## clean (0001) surface of ruthenium, reaction C3H8ClSi* + H2 → SiMe3Cl + H* at a full inhibitor layer of chlorotrimethylsilane (bound by SiMe3Cl → SiC3H8Cl* + ½ H2; 1.9 per nm²), 1.57 nm² cell
RPBE//r2SCAN+rVV10 results
remark: r2SCAN+rVV10 missed its lab check on layers' densities and losses; some of the layer's molecules broke further as it was packed; the reference surface relaxed to a lower form; the surface rearranged as it relaxed
reaction energy (from the separated reactants to the separated products): -1.67 eV
reaction energy (from the separated reactants to the separated products, with the surface annealed): -1.99 eV

## a-HfO2 with an OH site density of 6.7 sites/nm², reaction O-H* + MoCl5 → O-MoCl4* + HCl at a full inhibitor layer of aniline (bound by aniline + OH* → C6H6N* + H2O; 4.2 per nm²), less one molecule per cell,, 1.19 nm² cell
rev-vdW-DF2//r2SCAN+rVV10 results
remark: not checked against measurements; its electronic state is in doubt; one patch of a glass that a learned potential made; other bonds change too
reaction energy (from the separated reactants to the adsorbed products): -0.84 eV

## surface reaction Pt(CH2)(CH3)_ads → Pt(CH3)_ads + CH2_ads over Pt(111)
r2SCAN+rVV10//rev-vdW-DF2 results
remark: this method puts whole depositions too far uphill
reaction energy (each species adsorbed separately): 0.35 eV

## SiH2N(CH3)2* decomposition to N(CH3)2* + SiH2* on an Si-terminated IrSi(011) slab with axes labelled so that b < a < c
rev-vdW-DF2 results
remark: not checked against measurements
reaction energy (each species adsorbed separately): 0.43 eV

## AlBr* + * → Al* + Br* on Mo(111), with * a surface site
r2SCAN+rVV10//rev-vdW-DF2 results
remark: this method puts whole depositions too far uphill
reaction energy (each species adsorbed separately): -0.61 eV

## methyl-functionalized amorphous SiO2 (model of SiOCH) with 2.8 Si-CH3/nm² and 1.4 OH/nm², reaction O-H* + Ru(EtCp)(NC4H4) → O-Ru(EtCp)* + pyrrole (Ru(EtCp)(NC4H4) = (ethylcyclopentadienyl)(pyrrolyl)ruthenium), 1.45 nm² cell
HSE06-D3(BJ)//r2SCAN+rVV10 results
remark: not checked against measurements; one patch of a glass that a learned potential made; the slab may have a lower form
reaction energy (from the separated reactants to the adsorbed products): -0.19 eV
reaction energy (from the separated reactants to the separated products): 1.01 eV
desorption energy of the gaseous product: 1.19 eV

## the reaction BO* → B* + O* on Si-terminated PtSi(011) (axes b < a < c)
r2SCAN+rVV10//rev-vdW-DF2 results
remark: not checked against measurements; the surface itself rearranges
reaction energy (each species adsorbed separately): 1.47 eV

## elementary step CH3N(CH3)CH2C(CH3)O* + * → CH3N(CH3)CH2C(CH2)O* + H* on Cu(111)
rev-vdW-DF2 results
remark: not checked against measurements
reaction energy (each species adsorbed separately): 0.19 eV

## the reaction CH3NH* → CH3* + NH* on Si-terminated MnP-type RhSi(011) (axes b < a < c)
optB88-vdW//rev-vdW-DF2 results
remark: not checked against measurements
reaction energy (each species adsorbed separately): 0.49 eV

## CH2OH* → CH2* + OH* on Si/Ti-terminated Ti5Si3(0001)
rev-vdW-DF2 results
remark: not checked against measurements; the program warned about an electronic state
reaction energy (each species adsorbed separately): -2.11 eV

## SiFI(ads) → SiI(ads) + F(ads) on C54-TiSi2(131) (Si/Ti termination, a < b < c)
r2SCAN+rVV10//rev-vdW-DF2 results
remark: not checked against measurements; the surface itself rearranges
reaction energy (each species adsorbed separately): 0.11 eV

## N(CH3)3* + O* -> CH3N(CH2)CH3* + OH* on W (110)
optB88-vdW//rev-vdW-DF2 results
remark: not checked against measurements
reaction energy (each species adsorbed separately): 0.57 eV

## elementary step Ti(CH3C(CH2)CH3)I3* → TiI3* + CH3C(CH2)CH3* over γ-TiAl(110) with Al termination
RPBE//rev-vdW-DF2 results
remark: this method puts whole depositions too far uphill
reaction energy (each species adsorbed separately): -0.75 eV

## C2H5* + O* -> C2H4* + OH* on Co (0001)
optB88-vdW//rev-vdW-DF2 results
remark: not checked against measurements
reaction energy (each species adsorbed separately): -0.03 eV

## SiH3SiH2* → SiH3* + SiH2* on Si-terminated tetragonal WSi2(112)
RPBE//rev-vdW-DF2 results
remark: not checked against measurements
reaction energy (each species adsorbed separately): -0.44 eV

## clean silicon (001) surface with a 2×1 reconstruction, reaction GeH3CH3(g) → GeH2CH3* + H* (dissociative adsorption) at neighbouring atoms of two dimers in one row (bare Si and bare Si), 2.36 nm² cell
rev-vdW-DF2//r2SCAN+rVV10 results
remark: not checked against measurements; other bonds change too; the product isn't quite the equation's
reaction energy (from the separated reactants to the product): -1.82 eV